Task: estimate the PBEsol+DMFT result for the Mn-Fe-Pt-Co compound Mn<sub>4</sub>FePtCo<sub>4</sub> in P4mm.
Answer: maximum long-time d-shell magnetic moment in the paramagnetic phase 3.354 μ_B and largest unscreened (instantaneous) d-shell local moment 3.560 μ_B